## In₃GaN₄ (#6), +4.5% shear, axes [001] and [010]
PBEsol results
ΔE vs. the undeformed cell: 5.537 meV per atom
shear stress: 2.737 GPa

## LaPt₂GeSi (#25)
PET-MAD-S 1.6 (machine-learned potential) results
minimum optical phonon frequency ω_min at the Γ point (imaginary modes negative): 49.02 cm⁻¹

## ReAg₂Cl₆ (#148)
HSEsol results
remark: not the ground state
magnetization M: 0.33 μB/atom

## Ba2OsAlO6 (Fm-3m)
LAK results
remark: not the ground state; doubtful: a missing or small moment may come from starting with too little spin, or none
N(E) within ~0.2 eV of EF: 0.777 states/eV per atom
largest local magnetic moment (spin contribution): 0.001 μ_B

## CuPt-ordered AlGaAs₂
PBEsol results
calculated energy gap: 0.81 eV

## CuI, atomically thin sheet
HSEsol results
EA: 2.42 eV

## pyrite-type SiO2 (Pa-3), at 8 GPa
PBE results
lattice parameter a: 4.451 Å
crystal density: 4.525 g/cm^3
mean NN distance: 1.819 Å
average nearest-neighbor distance at the 6-coordinate Si site: 1.819 Å
lab value: SiO2 (amorphous, fused quartz fiber) at ambient pressure: density = 2.2 g/cm³

## NbWS₂Te₂ (#187), -2.4% (0001) biaxial strain
rev-vdW-DF2 results
volume per atom: 21.1 A^3/atom

## Ba₂AgSb (#225), +3% biaxial strain parallel to (001), zero out-of-plane strain
optB88-vdW results
ΔE vs. the undeformed cell: 15.15 meV per atom
average of the two in-plane principal stresses (tension taken as positive): 2.060 GPa

## Ga2Al2AsSb3 (R3m), -2.25% uniaxial strain along [0001]
B3LYP results
calculated smallest valence-to-conduction band gap at the same k-point: 1.286 eV

## Mg2CdZn2O5 (R3m), +3% uniaxial strain along [0001], other dimensions held
HSE06 results
calculated energy gap: 2.00 eV

## Hf₂Ta₃C₅ (#12), uniaxially strained by -1% along [010]
LDA results
N(E) within ~0.2 eV of EF: 0.271 states/eV per atom

## Ru2B3 (P63/mmc), +1% biaxial strain in the (0001) plane
LDA results
N(E) within ~0.2 eV of EF: 0.201 states/eV per atom
ΔE vs. the undeformed cell: 3.633 meV per atom
average of the two in-plane principal stresses (tension taken as positive): 6.262 GPa

## TaWMo₂ (#225)
PBE results
minimum optical phonon frequency ω_min at the Γ point (imaginary modes negative): 159.7 cm⁻¹

## Co₃Ir (#25), +1% (001) biaxial strain
SevenNet-0 (machine-learned potential) results
ΔE vs. the undeformed cell: 1.640 meV per atom
average of the two in-plane principal stresses (tension taken as positive): 2.253 GPa

## Ba₂ZrPbO₆ (#123), uniaxially strained by +2% along [110]
vdW-DF2 results
volume per atom: 17.0 A^3/atom